DFT results

- LaRu3SiSb(11-20) in P-6m2, 8.6 Å film: PET-OMat-S (machine-learned potential) surface energy 1.4 J/m2
- Cu2InGaO4(10-10) in P-3m1, 10.9 Å film: DFT-PBEsol mean distance to the nearest neighbour 1.887 Å, distance between the film's outermost nuclei 10.45 Å, shortest distance between two atoms 1.825 Å
- HfSiC2 in P3m1, Al at the Si position (site 2 of 2), 1 in 8: DFT-PBEsol lattice constant a 3.327 Å, lattice constant c 10.89 Å, mean distance from the doped site to its 4 nearest neighbours 2.072 Å, change in volume per atom 0.750 %
- Ga3AlAs4 in P3m1: CHGNet 0.3.0+D3(BJ) (machine-learned potential) volume 23 Å³/atom